compound  case  functional  remark  ¹⁷⁷Hf isotropic hyperfine parameter a_iso [MHz]  ¹⁷⁷Hf anisotropic hyperfine parameter b (A∥ = a + 2b) [MHz]
monoclinic HfO2  nearest-neighbor Nb_Hf–Si_Hf pair, charge 0, spin 1/2, about C1 symmetry, nucleus: Hf with 7 O at 2.05 to 2.25 Å, 3.42 Å from the atom with the most spin  DD-PBE0 on HSE06 geometries  hardly checked against measurements for such a metal; the isotropic part lacks core polarization  12.6  -0.28